Simulation summary

Q: What does r2SCAN+rVV10, harmonic give for ZnTe?
A: The root-mean-square displacement of Te along one axis at 298 K by r2SCAN with dispersion forces is 0.1035 Å.

Q: What does r2SCAN+rVV10, harmonic give for sulvanite-type Cu3VTe4 in P-43m?
A: The root-mean-square displacement of Te along one axis at 298 K by r2SCAN with dispersion forces is 0.1044 Å.

Task: estimate the r2SCAN+rVV10, harmonic result for MgZn2Te3 in Cc.
Answer: root-mean-square displacement of Te along one axis at 298 K by r2SCAN with dispersion forces 0.1151 Å

Q: What does r2SCAN+rVV10, harmonic give for Ga2TeSe2 in I41md?
A: The root-mean-square displacement of Te along one axis at 298 K by r2SCAN with dispersion forces is 0.1478 Å.

Task: estimate the r2SCAN+rVV10, harmonic result for La5SbTe4 in R-3m (element: Te).
Answer: root-mean-square displacement of Te along one axis at 298 K by r2SCAN with dispersion forces 0.0978 Å

Task: estimate the r2SCAN+rVV10, harmonic result for Ca3MgTe4 in Cmmm.
Answer: root-mean-square displacement of Te along one axis at 298 K by r2SCAN with dispersion forces 0.1016 Å

Q: What does r2SCAN+rVV10, harmonic give for Y5SbTe4 in I4/m (element: Te)?
A: The root-mean-square displacement of Te along one axis at 298 K by r2SCAN with dispersion forces is 0.0961 Å.